binary-encounter-Bethe (BEB) theory on Hartree-Fock orbitals with an ωB97M-V threshold gives gaseous TeO2 (name: tellurium dioxide) (remark: this method missed its lab check) a σ$_{max}$ (total electron-impact ionization) of 6.67 Å².
B3LYP-D4/C-PCM with 12 explicit outer waters gives [Te(C$_4$H$_3$O$_6$)(OH)$_4$]⁻(aq) (octahedral, singlet, ligand bound by 2 alcohol O, protonated at carboxyl O; ligand, in any protonation state: L-tartrate) a mean Te–O bond length (alcohol O of the ligand) of 2.022 Å, an average Te–O(hydroxide) bond length of 1.955 Å, a number of hydrogen bonds donated to outer-sphere water molecules of 3 and a number of hydrogen bonds accepted from outer-sphere water molecules of 10.
PBEsol ΔSCF on r2SCAN+rVV10 geometries predicts that a C atom (bonded to H, 2 C and Pt) of intact adsorbed Pt(MeCp)Me3 on bare GaN(10$\bar{1}$0) surface (adsorption density 1.01 nm⁻²) (remark: its lab check passed, but had no case like this; partly dissociated, with a bond stretched by over 18%; at best metastable, as a reacted form is lower) has a C 1s core ionization energy (relative to the vacuum level of the surface with no adsorbate, calibrated using one experimental peak) of 289.22 eV.
HSE06 on r2SCAN geometries gives an O atom (bonded to 1 In, 1 Ga and 1 Zn; 3.11 Å from the defect) at an O vacancy holding two H (charge 0; as two H on metals; the missing O was bonded to 4 Zn; nearest metals Zn at 1.8 Å, Zn at 2.1 Å, Zn at 2.4 Å, Zn at 2.8 Å and Ga at 3.4 Å) in amorphous indium gallium zinc oxide with an atomic ratio of In:Ga:Zn = 1:3:6 (remark: such values missed their lab check; a learned potential made the glass) a ¹⁷O NMR quadrupolar coupling parameter C_Q of 3.58 MHz.
r²SCAN predicts that an O atom (bonded to 1 In and 2 Ga; 3.18 Å from the defect) at an O vacancy (charge 0; the missing O was bonded to 3 In; nearest metals In at 1.4 Å, In at 2.1 Å, In at 2.2 Å, Ga at 3.1 Å and Zn at 3.3 Å) in amorphous In-Ga-Zn oxide (In:Ga:Zn = 2:3:1) (remark: such values missed their lab check; a learned potential made the glass) has a ¹⁷O NMR quadrupolar coupling parameter C_Q of 6.01 MHz and a η (EFG) of 0.16.
rev-vdW-DF2 predicts that the band of the symmetric Si-C stretch of CH3 bonded to Si (one mode per cell) at the reacting site after the step N-H* + SiMe3(NMe2) → N-SiMe3* + HNMe2 on a-Si$_3$N$_4$ with NH$_2$ and NH surface densities of 4.3 and 4.3 nm⁻² (1.2 nm² per periodic cell) (remark: one small patch, and a learned potential made the glass; the product may have lower forms) has a mean length of the bonds involved in the stretch of 1.884 Å.
PBEsol on r2SCAN geometries predicts that interstitial H (3.1 Å into the electrode from the electrode's outer plane that the polarization points away from; nearest its centre are H at 0.0 Å, W at 1.8 Å and W at 1.8 Å) in a stack of o-phase Hf$_{0.5}$Zr$_{0.5}$O$_2$ with W(001) top and bottom electrodes and 6.0 added O per nm² (remark: atoms' shifts narrowly missed their lab check; one small model of the interface; the stack has a lower, rebuilt form) has an average initial-state W 4f BE shift due to the defect for 2 atoms 1.8 Å from its center of 0.07 eV, an average initial-state W 4f BE shift due to the defect for 2 atoms 1.9 Å from its center of 0.09 eV, a W 4f ΔBE due to the defect (initial state, single atom, r = 2.6 Å from the defect centre) of 0.06 eV, a W 4f ΔBE due to the defect (initial state, single atom, r = 2.7 Å from the defect centre) of 0.06 eV, a W 4f ΔBE due to the defect (initial state, single atom, r = 3.0 Å from the defect centre) of 0.03 eV and a W 4f ΔBE due to the defect (initial state, single atom, r = 3.1 Å from the defect centre) of 0.04 eV.
r2SCAN+rVV10 predicts that the Rh_n cluster (n = 5) on silylated α-cristobalite SiO$_2$(101) (OSiMe3 coverage 2.4 nm⁻², OH coverage 2.4 nm⁻²) (before reaction with the surface) (remark: this method missed its lab check; may include a change of the surface itself; an atom lies within the surface; rests on an intact structure that is metastable against reacting with the surface; the flat form isn't level) has an energy change on going from the flat-lying to the heaped or upright form of -1.42 eV.
LAK on r2SCAN geometries gives a Zn atom (bonded to 4 O; 2.66 Å from the defect) at interstitial H (charge -1; as a hydroxyl; nearest metals Zn at 2.3 Å, Zn at 2.4 Å, Zn at 2.4 Å, Zn at 2.7 Å and Ga at 2.9 Å) in amorphous Ga-Zn mixed oxide with a molar Ga-to-Zn ratio of 1:2 (remark: such values missed their lab check; a learned potential made the glass; it may ionize in a larger cell; metals trap two of the electrons, and in HSE06 such forms are almost never as stable as charge +1; includes a lasting rearrangement of the glass) a QCC C_Q for Zn-67 of -7.0 MHz.
r2SCAN molecular dynamics gives the recoil ejection of TiF from the surface of fluorinated anatase TiO2(001), with 4.7 terminal F per nm² (single 15.42 eV recoil event, entire TiF fragment knocked perpendicularly away from the surface, initially held by 4 Ti–O bonds with its Ti atom 1.45 Å lower than the highest atom, lateral cell area 1.28 nm², 0 K) a potential energy gained by the system at time 94.18 fs of 11.12 eV, a potential energy gained by the system at time 111.55 fs of 10.29 eV and a potential energy gained by the system at time 131.7 fs of 11.55 eV.
HSE gives the Ru$_\text{Si}$ defect in zircon (ZrSiO$_4$) a shortest Ru–O bond length, q = -4 of 1.97 Å and an off-centre displacement of the Ru atom at charge -4 of 0.99 Å.
ωB97M-V/SMD//B3LYP-D4 predicts that NH$_3$-facilitated water attack on cluster-modeled SiGe (Ge(SiH$_3$)$_2$(OH)-SiH$_3$) with Ge-Si bond rupture in an aqueous medium (1 M etchant, 3 more waters treated explicitly, associative channel) (remark: this method missed its lab check) has a ΔE$_{el}$(separated reactants → reactant complex) of -38.3 kJ mol⁻¹, an electronic energy of the first transition state (Ge–O bond formation with hydrogen transfer) with respect to the isolated reactants of -9.2 kJ mol⁻¹, a relative electronic energy of the first intermediate (adduct, separated reactants = 0) of -10.5 kJ mol⁻¹, an electronic energy ΔE of intermediate 2 (after bond scission, with a new group bound to the centre) referenced to the free reactants of 54.7 kJ mol⁻¹, an electronic energy ΔE of the third TS (transfer of H) measured from the isolated reactants of 73.9 kJ mol⁻¹ and an electronic energy ΔE of the product complex referenced to the free reactants of -43.8 kJ mol⁻¹.